Calculated properties

DFT-PBEsol run on monoclinic Ru8GeSi7 in Cm finished: average distance from the Ru site to its 10 nearest neighbors = 2.639 angstrom